Calculated properties

* low-density a-InGaZnO<sub>4</sub> model with ρ = 5.53 g·cm⁻³, O atom (bonded to 2 In and 2 Zn at 1.93 to 2.43 Å), quenched structure 1, no defects: HSE06 on r2SCAN geometries (remark: such values missed their lab check; a learned potential made the glass) ¹⁷O C_Q 1.96 MHz